Computed values

formula, symmetry, theory, result
NaGaH3, P21/c, r²SCAN, magnitude of CQ(Ga) 18.4 MHz; highest zero-field quadrupole resonance frequency of the Ga nuclei 10.3 MHz
Fe2RhPd9, P4/mmm, r²SCAN, local magnetic moment on Fe 3.57 μ_B; local magnetic moment on Rh 1.04 μ_B